DFT results

Calculations on Ba3Pd3Al in Cmcm with r²SCAN yield a minimum palladium–aluminum bond distance d_min of 2.58 Å, a Pd–Pd nearest-neighbor distance of 2.80 Å and a minimum barium–palladium bond distance d_min of 3.14 Å.